Computed values

Crystal & System & Theory & Remark & Result \\
\hline
gas-phase reaction SnI4 + H2S → SnI3(SH) + HI & - & r²SCAN-D4//PBE0-D3(BJ) & not checked against measurements; the barrier from the reactants' complex may be much higher & activation enthalpy at 298 K (one step, from separated reactants) 75.7 kJ/mol \\
a-InGaZnO (In:Ga:Zn = 1:1:2) & O atom (of a hydroxyl; neighbours Zn at 2.03 Å (which has 5 O), Zn at 2.07 Å (4 O), In at 2.48 Å (6 O); H at 0.970 Å; 0.97 Å from the defect) at interstitial H (charge -1; as a hydroxyl; nearest metals Zn at 2.4 Å, Zn at 2.5 Å, Zn at 2.6 Å, In at 2.8 Å and Zn at 3.1 Å) & LAK on r²SCAN geometries & such values missed their lab check; a learned potential made the glass; it may ionize in a larger cell; metals trap two of the electrons, and in HSE06 such forms are almost never as stable as charge +1 & quadrupole coupling C_Q of ¹⁷O -6.70 MHz; field-gradient asymmetry η 0.32 \\
amorphous SiO2 with 4.1 OH per nm² & (ethylcyclopentadienyl)(pyrrolyl)ruthenium adsorbed on a full inhibitor layer of acetic acid (bound by AcOH + OH* → C2H3O2* + H2O; 3.4 per nm²), less one molecule per cell,, 1.45 nm² cell & transition-state theory on optB88-vdW//r²SCAN+rVV10 & not checked against measurements; one patch of a glass that a learned potential made; the slab has a lower form; with estimated vibrations & Arrhenius activation energy of molecular desorption (250 °C) 1.19 eV; log10 of the rate constant of molecular desorption in s⁻¹ (150 °C) 3.7; log10 of the rate constant of molecular desorption in s⁻¹ (250 °C) 6.4; log10 of the rate constant of molecular desorption in s⁻¹ (350 °C) 8.3 \\
H-covered Ge(111) & reaction SiH3(g) + H* → SiH4(g) (abstraction by a radical) at a surface Ge atom, 1.25 nm² cell & r²SCAN+rVV10 & other bonds change too & zero-point correction to the adsorption energy before reaction 0.09 eV \\